First-principles data

ZnGeSe2 (P3m1)
functional: HSE06 with spin–orbit coupling
intrinsic Seebeck coefficient at 900 K with DOS scattering: -550 uV/K

RbPt2Se3 (R-3m)
functional: HSE06 with spin–orbit coupling
intrinsic Seebeck coefficient at 900 K with DOS scattering: -842 uV/K

ZnWN2 (P6_3mc)
functional: HSE06 with spin–orbit coupling
intrinsic Seebeck coefficient at 300 K with DOS scattering: 267 uV/K
intrinsic Seebeck coefficient at 600 K with DOS scattering: 193 uV/K
intrinsic Seebeck coefficient at 900 K with DOS scattering: 155 uV/K

HfZr2Pd4Sb4 (I-42m)
functional: r2SCAN with spin–orbit coupling
remark: The undoped crystal's own electrons and holes change the coefficient by 10 μV/K or more up to 10¹⁸ per cm³ at 600 K and up to 10¹⁹ at 900 K, and the second set's often at heavier doping and lower temperature too. Those values hang on the gap, and on giving electrons and holes the same relaxation time. HSE06 gives these bands a gap of 0.77 eV
intrinsic Seebeck coefficient at 600 K with DOS scattering: -414 uV/K
intrinsic Seebeck coefficient at 900 K with DOS scattering: -256 uV/K

ScInSe2 (R3m)
functional: HSE06 with spin–orbit coupling
intrinsic Seebeck coefficient at 300 K with DOS scattering: 571 uV/K
intrinsic Seebeck coefficient at 600 K with DOS scattering: 317 uV/K
intrinsic Seebeck coefficient at 900 K with DOS scattering: 228 uV/K

Sr3Ca3SnS8 (R-3m)
functional: r2SCAN with spin–orbit coupling
intrinsic Seebeck coefficient at 900 K with DOS scattering: -820 uV/K

NdAgPb (P6_3mc)
functional: r2SCAN with spin–orbit coupling
remark: The undoped crystal's own electrons and holes change the coefficient by 10 μV/K or more up to 10²⁰ per cm³ at 300 K, up to 10²⁰ at 600 K and up to 10²⁰ at 900 K, and the second set's often at heavier doping and lower temperature too. Those values, of which some even have their sign reversed, hang on the overlap, and on giving electrons and holes the same relaxation time. r2SCAN can close a real gap. In the DFT code and without spin-orbit coupling, HSE06 gives these bands no gap
intrinsic Seebeck coefficient at 300 K with DOS scattering: 35 uV/K
intrinsic Seebeck coefficient at 600 K with DOS scattering: 54 uV/K
intrinsic Seebeck coefficient at 900 K with DOS scattering: 41 uV/K

BaAgAuSe2 (Cmme)
functional: HSE06 with spin–orbit coupling
intrinsic Seebeck coefficient at 600 K with DOS scattering: 657 uV/K
intrinsic Seebeck coefficient at 900 K with DOS scattering: 472 uV/K

CoSbP (P21/c)
functional: HSE06 with spin–orbit coupling
intrinsic Seebeck coefficient at 300 K with DOS scattering: 330 uV/K
intrinsic Seebeck coefficient at 600 K with DOS scattering: 223 uV/K
intrinsic Seebeck coefficient at 900 K with DOS scattering: 178 uV/K

Ge3As2Se6 (R-3m)
functional: r2SCAN with spin–orbit coupling
remark: The undoped crystal's own electrons and holes change the coefficient by 10 μV/K or more up to 10¹⁹ per cm³ at 600 K and up to 10²⁰ at 900 K, and the second set's often at heavier doping and lower temperature too. Those values hang on the gap, and on giving electrons and holes the same relaxation time. r2SCAN usually makes a gap too narrow. HSE06 gives these bands a gap of 0.54 eV
intrinsic Seebeck coefficient at 300 K with DOS scattering: 137 uV/K
intrinsic Seebeck coefficient at 600 K with DOS scattering: 79 uV/K
intrinsic Seebeck coefficient at 900 K with DOS scattering: 15 uV/K

MgMoN2 (P6_3/mmc)
functional: HSE06 with spin–orbit coupling
intrinsic Seebeck coefficient at 900 K with DOS scattering: 593 uV/K

Bi2Se3 (P2_1/m)
functional: HSE06 with spin–orbit coupling
intrinsic Seebeck coefficient at 600 K with DOS scattering: -488 uV/K
intrinsic Seebeck coefficient at 900 K with DOS scattering: -323 uV/K

Sr2Sb2O2S3 (C2/m)
functional: HSE06 with spin–orbit coupling
intrinsic Seebeck coefficient at 900 K with DOS scattering: 138 uV/K

Y3Ag3TiS8 (R-3m)
functional: r2SCAN with spin–orbit coupling
remark: The undoped crystal's own electrons and holes change the coefficient by 10 μV/K or more up to 10¹⁹ per cm³ at 900 K, and the second set's often at heavier doping and lower temperature too. Those values hang on the gap, and on giving electrons and holes the same relaxation time. r2SCAN usually makes a gap too narrow. HSE06 gives these bands a gap of 1.70 eV
intrinsic Seebeck coefficient at 600 K with DOS scattering: 770 uV/K
intrinsic Seebeck coefficient at 900 K with DOS scattering: 536 uV/K

Bi2MgTe4 (R-3m)
functional: HSE06 with spin–orbit coupling
intrinsic Seebeck coefficient at 300 K with DOS scattering: -194 uV/K
intrinsic Seebeck coefficient at 600 K with DOS scattering: -136 uV/K
intrinsic Seebeck coefficient at 900 K with DOS scattering: -100 uV/K

SnTeSe4 (P2/m)
functional: HSE06 with spin–orbit coupling
intrinsic Seebeck coefficient at 300 K with DOS scattering: -362 uV/K
intrinsic Seebeck coefficient at 600 K with DOS scattering: -217 uV/K
intrinsic Seebeck coefficient at 900 K with DOS scattering: -164 uV/K